Formula, Symmetry, Theory, Remark, Result
In5GaP5Sb, Pmm2, PET-MAD-S 1.6 (machine-learned potential), -, volume per atom 26.1 A^3/atom
Y₃ScPt₄, P4/mmm, LDA (VWN), doubtful, density of states N(E) averaged over approximately EF ± 0.2 eV 0.521 states/eV per atom